Calculated properties

[r2SCAN+rVV10] (101) surface of α-cristobalite SiO2 with 4.9 Q³ silanols/nm², band of the bend of OH bonded to Si (mixed with the Si-O stretch of OH bonded to Si; motion of the slab's own bonds; 5 modes per cell) at the reacting site after the step O-HfCl3* + Me2NNH2 → O-HfCl2(NHNMe2)* + HCl (earlier: HfCl4 binds at O-H and loses Cl as HCl), lateral cell size 1.6 nm² (remark: such values missed their lab check in r2SCAN+rVV10; the product may have lower forms): harmonic wavenumber (intensity-weighted mean) = 859 cm-1